Fe4MnBi5O15 (P1) by r2SCAN+U => hole mass m_h at 14 degrees from [110] 4.5 m_e, hole mass m_h at 16 degrees from [1−10] 17 m_e
CuAgNaF5 (C2/c) by r²SCAN => m*_h,b 2.4 m_e, hole effective mass m_h* at 15° from the (001) normal 5.2 m_e, hole effective mass m_h* at 15° from [100] 15 m_e
Ba2MgMo4O10(SeO3)4 (P1) by r2SCAN+U => hole mass m_h at 7 degrees from [10−1] 29 m_e
Bi2SrSe4 (R-3m) by r2SCAN+rVV10 => valence-band hole effective mass within the ab plane 0.52 m_e, hole effective mass along the c axis 3.2 m_e
SnNaCs2OF5 (I4mm) by r²SCAN => valence-band hole effective mass within the ab plane 1.6 m_e
PdCs2H4F10 (P2_1/c) by r²SCAN => valence-band hole effective mass at an angle of 5° to c 47 m_e, m*_h,b 48 m_e
K3TbGe3O10H2 (Pnma) by r²SCAN => hole effective mass along the c axis 9.6 m_e, hole effective mass along [100] 22 m_e, m*_h,b 42 m_e
PuNiCl6 (C2/m) by r2SCAN+U+rVV10 => hole effective mass along [100] 1.4 m_e, m*_h,b 5.3 m_e
Rb3NpP2O8 (C2/m) by r²SCAN => m*_h,b 3.9 m_e
V4O3F9 (P1) by r2SCAN+U => hole effective mass along [100] 1.8 m_e
tetragonal spinel Cu2GeO4 by r²SCAN => valence-band hole effective mass within the ab plane 4.3 m_e, hole effective mass along the c axis 32 m_e
NbMnLaSrO6 (Pc) by r2SCAN+U => hole mass m_h at 4 degrees from [10−1] 5.3 m_e, hole mass 23° off the bc-plane normal 6.6 m_e, m*_h,b 12 m_e